Computed values

When the short-circuited W(110)/Pca2_1-HfO2(001)/W(110) heterostructure (6 cation planes thick, bcc W strained to fit the film, abrupt single-domain model, polarization counted from cubic fluorite, planes counted from the interface that the polarization points away from) is calculated with r²SCAN+rVV10 (remark: not checked against measurements), the LDOS at EF (cation plane 1) is 0.10 per eV per cation, the LDOS at EF (cation plane 2) is 0.0054 per eV per cation, the LDOS at EF (cation plane 3) is 0.00032 per eV per cation, the LDOS at EF (cation plane 4) is 0.00070 per eV per cation, the LDOS at EF (cation plane 5) is 0.0091 per eV per cation and the LDOS at EF (cation plane 6) is 0.26 per eV per cation.
We ran r²SCAN+rVV10 on an orthorhombic (Pca2_1) Hf0.5Zr0.5O2(001) ferroelectric capacitor with Ti-terminated TiN(111) electrodes at zero bias (8 cation planes thick, ordered alloy, rock-salt TiN strained to fit the film, abrupt single-domain model, polarization counted from cubic fluorite, with 1/2 O added for each outermost cation at its top interface, polarized toward the top interface, planes counted from the interface that the polarization points away from) (remark: not checked against measurements) and found that its LDOS at EF (cation plane 1) is 0.24 per eV per cation, its LDOS at EF (cation plane 2) is 0.013 per eV per cation, its LDOS at EF (cation plane 3) is 0.0019 per eV per cation, its LDOS at EF (cation plane 4) is 0.00027 per eV per cation, its LDOS at EF (cation plane 5) is 0.00048 per eV per cation and its LDOS at EF (cation plane 6) is 0.0060 per eV per cation.
When a wurtzite Al0.67Sc0.33N(0001) capacitor with short-circuited Pt(111) electrodes (8 cation planes thick, ordered alloy with zigzag chains of the rarer cation, fcc Pt strained to fit the film, abrupt single-domain model, with Si in place of all the outermost cations at its top interface, polarized away from the top interface, planes counted from the interface that the polarization points away from) is calculated with r²SCAN+rVV10 (remark: not checked against measurements), the LDOS at EF (cation plane 1) is 0.013 per eV per cation, the LDOS at EF (cation plane 2) is 0.0028 per eV per cation, the LDOS at EF (cation plane 3) is 0.00019 per eV per cation, the LDOS at EF (cation plane 4) is 6.2e-05 per eV per cation, the LDOS at EF (cation plane 5) is 0.00034 per eV per cation and the LDOS at EF (cation plane 6) is 0.00077 per eV per cation.
We ran r²SCAN+rVV10 on an orthorhombic (Pca2_1) Hf0.5Zr0.5O2(001) ferroelectric capacitor with O-terminated IrO2(100) electrodes at zero bias (8 cation planes thick, ordered alloy, rutile IrO2 strained to fit the film, abrupt single-domain model, polarization counted from cubic fluorite, polarized from bottom to top, with one O vacancy in the outermost layer at the top interface, one per 79 Å², neutral cell, planes counted from the interface that the polarization points away from) (remark: not checked against measurements; the film became distorted at an interface) and found that its LDOS at EF (cation plane 1) is 0.052 per eV per cation, its LDOS at EF (cation plane 2) is 0.0031 per eV per cation, its LDOS at EF (cation plane 3) is 0.00037 per eV per cation, its LDOS at EF (cation plane 4) is 2.5e-05 per eV per cation, its LDOS at EF (cation plane 5) is 1.4e-05 per eV per cation and its LDOS at EF (cation plane 6) is 0.00013 per eV per cation.
When a short-circuited RhAl(001)/Al0.67Sc0.33N(0001)/RhAl(001) capacitor with a wurtzite film and Al-terminated electrodes (8 cation planes thick, ordered alloy with zigzag chains of the rarer cation, CsCl-type RhAl strained to fit the film, abrupt single-domain model, planes counted from the interface that the polarization points away from) is calculated with r²SCAN+rVV10 (remark: not checked against measurements; the electrode is strained by up to 5.3%), the LDOS at EF (cation plane 1) is 0.048 per eV per cation, the LDOS at EF (cation plane 2) is 0.0030 per eV per cation, the LDOS at EF (cation plane 3) is 0.00085 per eV per cation, the LDOS at EF (cation plane 4) is 0.00012 per eV per cation, the LDOS at EF (cation plane 5) is 0.00012 per eV per cation and the LDOS at EF (cation plane 6) is 0.00054 per eV per cation.
When a wurtzite Al0.86Sc0.14N(0001) capacitor with short-circuited Cu(111) electrodes (8-cation-layer monodomain film, minority cations ordered in zigzag chains, sharp interfaces, fcc Cu electrodes strained to the film lattice, layer index increasing in the direction of the polarization) is calculated with r²SCAN+rVV10 (remark: not checked against measurements), the LDOS at EF (cation plane 1) is 0.0075 per eV per cation, the LDOS at EF (cation plane 2) is 0.0016 per eV per cation, the LDOS at EF (cation plane 3) is 0.00016 per eV per cation, the LDOS at EF (cation plane 4) is 3.5e-05 per eV per cation, the LDOS at EF (cation plane 5) is 8.6e-05 per eV per cation and the LDOS at EF (cation plane 6) is 0.00054 per eV per cation.
We ran r²SCAN+rVV10 on a shorted capacitor of polar (Pca21) Hf0.5Zr0.5O2 (001) between W(110) electrodes (8 cation planes thick, ordered alloy, bcc W strained to fit the film, abrupt single-domain model, polarization counted from cubic fluorite, with 1 O added for each outermost cation at its top interface, polarized toward the top interface, planes counted from the interface that the polarization points away from) (remark: not checked against measurements) and found that its LDOS at EF (cation plane 1) is 0.10 per eV per cation, its LDOS at EF (cation plane 2) is 0.0060 per eV per cation, its LDOS at EF (cation plane 3) is 0.00033 per eV per cation, its LDOS at EF (cation plane 4) is 2.9e-05 per eV per cation, its LDOS at EF (cation plane 5) is 2e-05 per eV per cation and its LDOS at EF (cation plane 6) is 0.00021 per eV per cation.
We ran r²SCAN+rVV10 on a shorted capacitor of polar (Pca21) ZrO2 (111) between N-ended VN(111) electrodes (6 cation planes thick, rock-salt VN strained to fit the film, abrupt single-domain model, polarization counted from cubic fluorite, planes counted from the interface that the polarization points away from) (remark: not checked against measurements; the electrode is strained by up to 6.5%; an electrode reconstructed) and found that its LDOS at EF (cation plane 1) is 0.0076 per eV per cation, its LDOS at EF (cation plane 2) is 0.00039 per eV per cation, its LDOS at EF (cation plane 3) is 2.7e-05 per eV per cation, its LDOS at EF (cation plane 4) is 0.00011 per eV per cation, its LDOS at EF (cation plane 5) is 0.0016 per eV per cation and its LDOS at EF (cation plane 6) is 0.040 per eV per cation.
When an orthorhombic (Pca2_1) Hf0.5Zr0.5O2(111) ferroelectric capacitor with Mo-terminated MoN(0001) electrodes at zero bias (6 cation planes thick, ordered alloy, NiAs-type MoN strained to fit the film, abrupt single-domain model, polarization counted from cubic fluorite, planes counted from the interface that the polarization points away from) is calculated with r²SCAN+rVV10 (remark: not checked against measurements; the electrode is strained by up to 5.4%), the LDOS at EF (cation plane 1) is 0.053 per eV per cation, the LDOS at EF (cation plane 2) is 0.0031 per eV per cation, the LDOS at EF (cation plane 3) is 0.00019 per eV per cation, the LDOS at EF (cation plane 4) is 0.00038 per eV per cation, the LDOS at EF (cation plane 5) is 0.0091 per eV per cation and the LDOS at EF (cation plane 6) is 0.16 per eV per cation.
When a shorted capacitor of polar (Pca21) Hf0.5Zr0.5O2 (001) between Si-ended CoSi2(001) electrodes (6 cation planes thick, ordered alloy, fluorite-type CoSi2 strained to fit the film, abrupt single-domain model, polarization counted from cubic fluorite, planes counted from the interface that the polarization points away from) is calculated with r²SCAN+rVV10 (remark: not checked against measurements; the electrode is strained by up to 5.1%), the LDOS at EF (cation plane 1) is 0.051 per eV per cation, the LDOS at EF (cation plane 2) is 0.0058 per eV per cation, the LDOS at EF (cation plane 3) is 0.00024 per eV per cation, the LDOS at EF (cation plane 4) is 0.00039 per eV per cation, the LDOS at EF (cation plane 5) is 0.0048 per eV per cation and the LDOS at EF (cation plane 6) is 0.14 per eV per cation.
We ran r²SCAN+rVV10 on the short-circuited Ru(0001)/Pca2_1-Hf0.5Zr0.5O2(111)/Ru(0001) heterostructure (6 cation planes thick, ordered alloy, hcp Ru strained to fit the film, abrupt single-domain model, polarization counted from cubic fluorite, with 1/4 O added for each outermost cation at its top interface, polarized toward the top interface, planes counted from the interface that the polarization points away from) (remark: not checked against measurements) and found that its LDOS at EF (cation plane 1) is 0.081 per eV per cation, its LDOS at EF (cation plane 2) is 0.0049 per eV per cation, its LDOS at EF (cation plane 3) is 0.00024 per eV per cation, its LDOS at EF (cation plane 4) is 0.00015 per eV per cation, its LDOS at EF (cation plane 5) is 0.0026 per eV per cation and its LDOS at EF (cation plane 6) is 0.067 per eV per cation.
We ran r²SCAN+rVV10 on a shorted BaTiO3-based FeCAP (P4mm phase, (001) orientation) with Pt(001) electrodes (16 cation planes thick, ending in TiO2 below and BaO above, fcc Pt strained to fit the film, abrupt single-domain model, polarized toward the top interface, reached by spontaneous reversal from the opposite polarity, planes counted from the interface that the polarization points away from) (remark: not checked against measurements) and found that its LDOS at EF (cation plane 1) is 0.087 per eV per cation, its LDOS at EF (cation plane 2) is 0.0077 per eV per cation, its LDOS at EF (cation plane 3) is 0.0049 per eV per cation, its LDOS at EF (cation plane 4) is 0.00014 per eV per cation, its LDOS at EF (cation plane 5) is 0.00016 per eV per cation and its LDOS at EF (cation plane 6) is 2.7e-06 per eV per cation.
When a short-circuited ZrB2(0001)/Al0.75Sc0.25N(0001)/ZrB2(0001) capacitor with a wurtzite film and Zr-terminated electrodes (8 cation planes thick, ordered alloy with zigzag chains of the rarer cation, AlB2-type ZrB2 strained to fit the film, abrupt single-domain model, planes counted from the interface that the polarization points away from) is calculated with r²SCAN+rVV10 (remark: not checked against measurements), the LDOS at EF (cation plane 1) is 0.056 per eV per cation, the LDOS at EF (cation plane 2) is 0.0070 per eV per cation, the LDOS at EF (cation plane 3) is 0.0015 per eV per cation, the LDOS at EF (cation plane 4) is 0.00019 per eV per cation, the LDOS at EF (cation plane 5) is 0.00011 per eV per cation and the LDOS at EF (cation plane 6) is 0.00081 per eV per cation.
We ran r²SCAN+rVV10 on an orthorhombic (Pca2_1) HfO2(001) ferroelectric capacitor with Ta-terminated TaC(111) electrodes at zero bias (slab spanning 8 cation planes, NaCl-structure TaC constrained to the film's in-plane lattice, one domain, abrupt interfaces, P referenced to cubic fluorite and directed away from the interface where plane numbering starts) (remark: not checked against measurements) and found that its LDOS at EF (cation plane 1) is 0.31 per eV per cation, its LDOS at EF (cation plane 2) is 0.011 per eV per cation, its LDOS at EF (cation plane 3) is 0.00061 per eV per cation, its LDOS at EF (cation plane 4) is 5.4e-05 per eV per cation, its LDOS at EF (cation plane 5) is 6.3e-05 per eV per cation and its LDOS at EF (cation plane 6) is 0.00092 per eV per cation.
When a short-circuited Mo(110)/Hf0.5Zr0.5O2(100)/Mo(110) capacitor with a tetragonal (P42/nmc) film (8 cation planes thick, ordered alloy, clamped to the polar phase's lattice, pseudocubic indices, fourfold axis in the plane along the polar phase's long axis, bcc Mo strained to fit the film, abrupt single-domain model, planes counted from an interface, mean of both sides) is calculated with r²SCAN+rVV10 (remark: not checked against measurements), the LDOS at EF (cation plane 1) is 0.15 per eV per cation, the LDOS at EF (cation plane 2) is 0.011 per eV per cation, the LDOS at EF (cation plane 3) is 0.00077 per eV per cation and the LDOS at EF (cation plane 4) is 7.3e-05 per eV per cation.
We ran r²SCAN+rVV10 on a wurtzite AlN(0001) capacitor with short-circuited Cu(001) electrodes (film: 8 cation layers, single domain, electrodes: FCC Cu strained to film, interfaces: abrupt, layer numbering: ascending in the direction of P) (remark: not checked against measurements; the electrode is strained by up to 6.4%) and found that its LDOS at EF (cation plane 1) is 0.0031 per eV per cation, its LDOS at EF (cation plane 2) is 0.00092 per eV per cation, its LDOS at EF (cation plane 3) is 8.5e-05 per eV per cation, its LDOS at EF (cation plane 4) is 2.9e-05 per eV per cation, its LDOS at EF (cation plane 5) is 9.6e-05 per eV per cation and its LDOS at EF (cation plane 6) is 0.00043 per eV per cation.
When a shorted PbTiO3-based FeCAP (P4mm phase, (001) orientation) with Pd(001) electrodes (16 cation planes thick, ending in TiO2 below and PbO above, fcc Pd strained to fit the film, abrupt single-domain model, polarized toward the top interface, planes counted from the interface that the polarization points away from) is calculated with r²SCAN+rVV10 (remark: not checked against measurements), the LDOS at EF (cation plane 1) is 0.055 per eV per cation, the LDOS at EF (cation plane 2) is 0.0042 per eV per cation, the LDOS at EF (cation plane 3) is 0.0012 per eV per cation, the LDOS at EF (cation plane 4) is 0.00011 per eV per cation, the LDOS at EF (cation plane 5) is 3e-05 per eV per cation and the LDOS at EF (cation plane 6) is 4.2e-06 per eV per cation.
We ran r²SCAN+rVV10 on a wurtzite AlN(0001) capacitor with short-circuited W(111) electrodes (8 cation planes thick, bcc W strained to fit the film, abrupt single-domain model, planes counted from the interface that the polarization points away from) (remark: not checked against measurements) and found that its LDOS at EF (cation plane 1) is 0.0058 per eV per cation, its LDOS at EF (cation plane 2) is 0.00060 per eV per cation, its LDOS at EF (cation plane 3) is 7.1e-05 per eV per cation, its LDOS at EF (cation plane 4) is 1.6e-05 per eV per cation, its LDOS at EF (cation plane 5) is 8.4e-05 per eV per cation and its LDOS at EF (cation plane 6) is 0.00065 per eV per cation.
We ran r²SCAN+rVV10 on a shorted capacitor of tetragonal (P4mm) BaTiO3 (001) between Ir-ended IrAl(001) electrodes (16 cation planes thick, ending in TiO2 below and BaO above, CsCl-type IrAl strained to fit the film, abrupt single-domain model, polarized toward the top interface, planes counted from the interface that the polarization points away from) (remark: not checked against measurements; the electrode is strained by up to 6.2%) and found that its LDOS at EF (cation plane 1) is 0.12 per eV per cation, its LDOS at EF (cation plane 2) is 0.0053 per eV per cation, its LDOS at EF (cation plane 3) is 0.0044 per eV per cation, its LDOS at EF (cation plane 4) is 8.6e-05 per eV per cation, its LDOS at EF (cation plane 5) is 0.00019 per eV per cation and its LDOS at EF (cation plane 6) is 2.6e-06 per eV per cation.
We ran r²SCAN+rVV10 on a RhAl/Hf0.5Zr0.5O2/RhAl capacitor (polar Pca2_1 (001) film, (110) electrodes, short-circuited) (8 cation planes thick, ordered alloy, CsCl-type RhAl strained to fit the film, abrupt single-domain model, polarization counted from cubic fluorite, polarized from bottom to top, with one O vacancy in the outermost layer at the bottom interface, one per 79 Å², neutral cell, planes counted from the interface that the polarization points away from) (remark: not checked against measurements) and found that its LDOS at EF (cation plane 1) is 0.046 per eV per cation, its LDOS at EF (cation plane 2) is 0.0019 per eV per cation, its LDOS at EF (cation plane 3) is 0.00018 per eV per cation, its LDOS at EF (cation plane 4) is 1.4e-05 per eV per cation, its LDOS at EF (cation plane 5) is 3.1e-05 per eV per cation and its LDOS at EF (cation plane 6) is 0.00037 per eV per cation.
When an orthorhombic (Pca2_1) ZrO2(001) ferroelectric capacitor with Hf-terminated HfN(111) electrodes at zero bias (slab spanning 8 cation planes, NaCl-structure HfN constrained to the film's in-plane lattice, one domain, abrupt interfaces, P referenced to cubic fluorite and directed away from the interface where plane numbering starts) is calculated with r²SCAN+rVV10 (remark: not checked against measurements), the LDOS at EF (cation plane 1) is 0.27 per eV per cation, the LDOS at EF (cation plane 2) is 0.022 per eV per cation, the LDOS at EF (cation plane 3) is 0.0030 per eV per cation, the LDOS at EF (cation plane 4) is 0.0020 per eV per cation, the LDOS at EF (cation plane 5) is 0.0087 per eV per cation and the LDOS at EF (cation plane 6) is 0.091 per eV per cation.
When a short-circuited CoSi2(111)/Al0.75Sc0.25N(0001)/CoSi2(111) capacitor with a wurtzite film and Si-terminated electrodes (8 cation planes thick, ordered alloy with zigzag chains of the rarer cation, fluorite-type CoSi2 strained to fit the film, abrupt single-domain model, planes counted from the interface that the polarization points away from) is calculated with r²SCAN+rVV10 (remark: not checked against measurements; an electrode reconstructed), the LDOS at EF (cation plane 1) is 0.0035 per eV per cation, the LDOS at EF (cation plane 2) is 0.00030 per eV per cation, the LDOS at EF (cation plane 3) is 3.5e-05 per eV per cation, the LDOS at EF (cation plane 4) is 9.8e-06 per eV per cation, the LDOS at EF (cation plane 5) is 6.6e-05 per eV per cation and the LDOS at EF (cation plane 6) is 0.00045 per eV per cation.
When a short-circuited ZrN(111)/GaN(0001)/ZrN(111) capacitor with a wurtzite film and N-terminated electrodes (8-cation-layer film, NaCl-type ZrN coherently strained to it, single domain, atomically abrupt interfaces, polarization pointing from layer 1 to the last layer) is calculated with r²SCAN+rVV10 (remark: not checked against measurements), the LDOS at EF (cation plane 1) is 0.018 per eV per cation, the LDOS at EF (cation plane 2) is 0.0040 per eV per cation, the LDOS at EF (cation plane 3) is 0.0011 per eV per cation, the LDOS at EF (cation plane 4) is 0.00031 per eV per cation, the LDOS at EF (cation plane 5) is 0.00013 per eV per cation and the LDOS at EF (cation plane 6) is 0.00024 per eV per cation.
When the short-circuited Au(111)/Pca2_1-Hf0.5Zr0.5O2(001)/Au(111) heterostructure (8 cation layers, ordered alloy, fcc Au strained to match the film, abrupt interfaces, single domain, polarization referenced to cubic fluorite, layers numbered along the polarization direction) is calculated with r²SCAN+rVV10 (remark: not checked against measurements; an electrode reconstructed), the LDOS at EF (cation plane 1) is 0.0093 per eV per cation, the LDOS at EF (cation plane 2) is 0.00081 per eV per cation, the LDOS at EF (cation plane 3) is 5.8e-05 per eV per cation, the LDOS at EF (cation plane 4) is 9e-06 per eV per cation, the LDOS at EF (cation plane 5) is 3.4e-05 per eV per cation and the LDOS at EF (cation plane 6) is 0.00031 per eV per cation.
When a shorted capacitor of tetragonal (P4mm) PbZr0.5Ti0.5O3 (001) between SrO-ended SrNbO3(001) electrodes (17 cation planes thick, ending in (Zr,Ti)O2, ordered alloy, cubic perovskite SrNbO3 strained to fit the film, abrupt single-domain model, planes counted from the interface that the polarization points away from) is calculated with r²SCAN+rVV10 (remark: not checked against measurements), the LDOS at EF (cation plane 1) is 0.0041 per eV per cation, the LDOS at EF (cation plane 2) is 9.8e-05 per eV per cation, the LDOS at EF (cation plane 3) is 7.7e-05 per eV per cation, the LDOS at EF (cation plane 4) is 3.8e-05 per eV per cation, the LDOS at EF (cation plane 5) is 0.00014 per eV per cation and the LDOS at EF (cation plane 6) is 0.00031 per eV per cation.
When a shorted capacitor of tetragonal (P4mm) BaTiO3 (001) between Cr(001) electrodes (16 cation planes thick, ending in TiO2 below and BaO above, bcc Cr strained to fit the film, single domain, polarized away from the top interface, planes counted from the interface that the polarization points away from) is calculated with r²SCAN+rVV10 (remark: not checked against measurements; an interface reacted), the LDOS at EF (cation plane 1) is 0.039 per eV per cation, the LDOS at EF (cation plane 2) is 0.40 per eV per cation, the LDOS at EF (cation plane 3) is 0.0055 per eV per cation, the LDOS at EF (cation plane 4) is 0.53 per eV per cation, the LDOS at EF (cation plane 5) is 0.0053 per eV per cation and the LDOS at EF (cation plane 6) is 0.32 per eV per cation.
We ran r²SCAN+rVV10 on a wurtzite Al0.75Sc0.25N(0001) capacitor with short-circuited W(110) electrodes (8 cation planes thick, ordered alloy with zigzag chains of the rarer cation, bcc W strained to fit the film, abrupt single-domain model, planes counted from the interface that the polarization points away from) (remark: not checked against measurements; the electrode is strained by up to 6.7%) and found that its LDOS at EF (cation plane 1) is 0.029 per eV per cation, its LDOS at EF (cation plane 2) is 0.0020 per eV per cation, its LDOS at EF (cation plane 3) is 0.00024 per eV per cation, its LDOS at EF (cation plane 4) is 3.2e-05 per eV per cation, its LDOS at EF (cation plane 5) is 9.1e-05 per eV per cation and its LDOS at EF (cation plane 6) is 0.00071 per eV per cation.
We ran r²SCAN+rVV10 on a shorted capacitor of polar (Pca21) Hf0.5Zr0.5O2 (001) between IrAl(110) electrodes (8 cation planes thick, ordered alloy, CsCl-type IrAl strained to fit the film, abrupt single-domain model, polarization counted from cubic fluorite, planes counted from the interface that the polarization points away from) (remark: not checked against measurements) and found that its LDOS at EF (cation plane 1) is 0.050 per eV per cation, its LDOS at EF (cation plane 2) is 0.0018 per eV per cation, its LDOS at EF (cation plane 3) is 0.00015 per eV per cation, its LDOS at EF (cation plane 4) is 8.9e-06 per eV per cation, its LDOS at EF (cation plane 5) is 2.1e-05 per eV per cation and its LDOS at EF (cation plane 6) is 0.00027 per eV per cation.
We ran r²SCAN+rVV10 on an orthorhombic (Pca2_1) ZrO2(001) ferroelectric capacitor with O-terminated IrO2(100) electrodes at zero bias (8 cation planes thick, rutile IrO2 strained to fit the film, single domain, polarization counted from cubic fluorite, polarity named as it started, planes counted from the interface that the polarization points away from) (remark: not checked against measurements; the film didn't stay uniform, so its phase and any polarization are only the starting ones; an electrode reconstructed; an interface reacted) and found that its LDOS at EF (cation plane 1) is 0.033 per eV per cation, its LDOS at EF (cation plane 2) is 0.0023 per eV per cation, its LDOS at EF (cation plane 3) is 0.00019 per eV per cation, its LDOS at EF (cation plane 4) is 1.6e-05 per eV per cation, its LDOS at EF (cation plane 5) is 1.4e-05 per eV per cation and its LDOS at EF (cation plane 6) is 0.00014 per eV per cation.
When a metal-ferroelectric-metal stack of (111)-oriented Pca2_1 Hf0.5Zr0.5O2 and Rh(111) electrodes at zero bias (6 cation planes thick, ordered alloy, fcc Rh strained to fit the film, abrupt single-domain model, polarization counted from cubic fluorite, polarized from bottom to top, with one O vacancy just above cation plane 5 from the bottom (by its place in the cubic fluorite), on a site that is fourfold in the bulk, one per 45 Å², neutral cell, planes counted from the interface that the polarization points away from) is calculated with r²SCAN+rVV10 (remark: not checked against measurements), the LDOS at EF (cation plane 1) is 0.055 per eV per cation, the LDOS at EF (cation plane 2) is 0.0033 per eV per cation, the LDOS at EF (cation plane 3) is 0.00019 per eV per cation, the LDOS at EF (cation plane 4) is 0.00043 per eV per cation, the LDOS at EF (cation plane 5) is 0.0054 per eV per cation and the LDOS at EF (cation plane 6) is 0.10 per eV per cation.
We ran r²SCAN+rVV10 on a short-circuited TiC(111)/Al0.67Sc0.33N(0001)/TiC(111) capacitor with a wurtzite film and Ti-terminated electrodes (8 cation layers thick, ordered alloy with zigzag minority-cation chains, rocksalt TiC strained to match the film, abrupt interfaces, single domain, layers numbered from the interface the polarization points away from) (remark: not checked against measurements; the electrode is strained by up to 7.1%) and found that its LDOS at EF (cation plane 1) is 0.086 per eV per cation, its LDOS at EF (cation plane 2) is 0.0087 per eV per cation, its LDOS at EF (cation plane 3) is 0.0021 per eV per cation, its LDOS at EF (cation plane 4) is 0.00051 per eV per cation, its LDOS at EF (cation plane 5) is 0.0013 per eV per cation and its LDOS at EF (cation plane 6) is 0.0080 per eV per cation.
When a shorted capacitor of polar (Pca21) ZrO2 (001) between Ti-ended TiN(111) electrodes (8 cation planes thick, rock-salt TiN strained to fit the film, abrupt single-domain model, polarization counted from cubic fluorite, planes counted from the interface that the polarization points away from) is calculated with r²SCAN+rVV10 (remark: not checked against measurements), the LDOS at EF (cation plane 1) is 0.24 per eV per cation, the LDOS at EF (cation plane 2) is 0.020 per eV per cation, the LDOS at EF (cation plane 3) is 0.0026 per eV per cation, the LDOS at EF (cation plane 4) is 0.0013 per eV per cation, the LDOS at EF (cation plane 5) is 0.0050 per eV per cation and the LDOS at EF (cation plane 6) is 0.053 per eV per cation.